DFT results

- dissociation of adsorbed cyclo[C(CHCH)CHCHCHCHCH] into cyclo[C(CHC)CHCHCHCHCH]* and H* on Ru(10-11): rev-vdW-DF2 (remark: not checked against measurements) reaction energy relative to isolated adsorbed species, without coadsorbate interactions -0.43 eV